With r2SCAN+rVV10, we obtain for the (112̄0) face of magnesium nickel nitride Mg₂NiN₂ (#166) a surface energy σ of 1.29 J/m².

With r²SCAN, we obtain for the (0001) face of calcium lanthanum germanide Ca₂La₃Ge₃ (#193) a surface energy σ of 0.74 J/m².

With r²SCAN, we obtain for the (01-12) surface of Pt2In3 (P-3m1) a surface energy σ of 0.82 J/m².

With r²SCAN, we obtain for the La₂NSeF (111̄) surface (#11) a surface energy σ of 0.53 J/m².